Computed values

Within r2SCAN+rVV10, KCoS2 (space group C2/c) is found to have a magnetic moment per atom of 0.25 μ_B/atom.

Mn2FeIr5B2 (space group P4/mbm) was studied in r²SCAN, where its magnetic moment per atom equals 0.00 μ_B/atom.

Within r2SCAN+rVV10, Pb2HgCl6 (space group Pmc21) is found to have a magnetic moment per atom of 0.00 μ_B/atom.

RbFeCl4 (space group Cc) was studied in r2SCAN+U+rVV10, where its magnetic moment per atom equals 0.00 μ_B/atom.

NiCs$_{2}$Te$_{2}$ (space group Immm, no. 71) was studied in r2SCAN+rVV10, where its magnetic moment per atom equals 0.00 μ_B/atom.

Bi$_{2}$Tl$_{2}$S (space group P$\bar{3}$m1, no. 164) was studied in r2SCAN+rVV10, where its magnetic moment per atom equals 0.00 μ_B/atom.

CoMnP$_{8}$ (space group C2, no. 5) was studied in r2SCAN+rVV10, where its magnetic moment per atom equals 0.00 μ_B/atom.

VNbSi (space group Pnma, no. 62) was studied in r²SCAN, where its magnetic moment per atom equals 0.00 μ_B/atom.

NbMnN (space group P4/nmm, no. 129) was studied in r²SCAN, where its magnetic moment per atom equals 0.00 μ_B/atom.

Within r2SCAN+rVV10, chromic anhydride (CrO$_{3}$) (space group Cm, no. 8) is found to have a magnetic moment per atom of 0.00 μ_B/atom.

Ni$_{2}$LaP$_{2}$ (space group I4/mmm, no. 139) was studied in r²SCAN, where its magnetic moment per atom equals 0.00 μ_B/atom.

SnZn$_{2}$BaSb (space group P4/nmm, no. 129) was studied in r²SCAN, where its magnetic moment per atom equals 0.00 μ_B/atom.

HgCuCs$_{2}$F$_{6}$ (space group I4/mmm, no. 139) was studied in r²SCAN (remark: the magnetic order is undecided), where its magnetic moment per atom equals 0.10 μ_B/atom.

Within r²SCAN, CuPO$_{4}$ (space group C2/c, no. 15) is found to have a magnetic moment per atom of 0.00 μ_B/atom.

Ba2CdH6 (space group Fm-3m) was studied in r²SCAN, where its magnetic moment per atom equals 0.00 μ_B/atom.

Within r²SCAN, CuBa$_{2}$F$_{6}$ (space group Cmce, no. 64) (remark: the magnetic order is undecided) is found to have a magnetic moment per atom of 0.11 μ_B/atom.